Calculated properties

With HSE06, we obtain for triclinic ZnIn3BiTe4 [P1] a lowest ω_opt(Γ) (< 0 if imaginary) of 45.66 cm^-1.
With BEEF-vdW, we obtain for CsCl-type LaIn [Pm-3m] an average volume per atom of 31.6 Å³ per atom.
Calculations on tetragonal MgBeSi2As4 [I-4] with HISS yield a calculated Eg (direct) of 2.059 eV and a hole conductivity effective mass (directional harmonic mean) of 0.276 m_e.
Calculations on rhombohedral Ba3La4O9 [R32] with SCAN0 yield a calculated Eg (direct) of 5.258 eV.
With PBEsol, we obtain for rhombohedral ordered Sn1.5Si0.5Pb3 [R3m] a formation enthalpy of 0.28 eV per atom.
With r2SCAN+D3(BJ)-ATM, we obtain for tetragonal ordered Sc0.625Ga0.375N [P4mm] (remark: doubtful) a me* of 0.30 m_e.
With rSCAN, we obtain for cubic ordered Cd0.25Hg0.75S [P-43m] a calculated electronic band gap of 0.20 eV.
With PBEsol, we obtain for Sc2InGa3N6 [P-3m1] an average volume per atom of 10.5 Å³ per atom.
Calculations on rhombohedral Al4PAs2Sb [R3m] (+3% uniaxial strain along [0001], other dimensions held) with r2SCAN yield a ⟨dNN⟩ of 2.485 Å, a min. P–1NN distance of 2.418 Å and a longest P bond length in the first coordination shell of 2.465 Å.
With r2SCAN, we obtain for monoclinic BeZn4Se2Te3 [Cm] an average volume per atom of 24.9 Å³ per atom.
With PBEsol, we obtain for CaSi2O5 [C2/c] (on the lattice of CaGe2O5) a static dielectric constant κ of 14.1.
With PET-OMAD-S (machine-learned potential), we obtain for rhombohedral Li3NbSe3Te [R3m] a polycrystalline shear modulus in the Voigt-Reuss-Hill approximation of 5.15 GPa, a modulus of elasticity (Hill average) of 12.90 GPa, a c11 of 17.59 GPa, a c12 of 5.42 GPa, a c13 of 6.26 GPa and a c33 of 9.89 GPa.
Calculations on MgGaAlO4 [Imma] (on the lattice of MgInAlO4) with MACE-MPA-0 (machine-learned potential) (remark: without LO-TO splitting) yield a highest phonon wavenumber at q = 0 (without LO–TO splitting) of 604 cm^-1.
Calculations on monoclinic ordered GaP0.5As0.5 [P21/m] with PET-OMAD-S (machine-learned potential) yield a B0 of 65 GPa.
Calculations on orthorhombic SiGe5 [Imm2] with GFN1-xTB (tight binding) (remark: without LO-TO splitting) yield a highest phonon wavenumber at q = 0 (without LO–TO splitting) of 311 cm^-1.
With optB88-vdW, we obtain for orthorhombic NaScH4 [Cmcm] a me* of 1.15 m_e.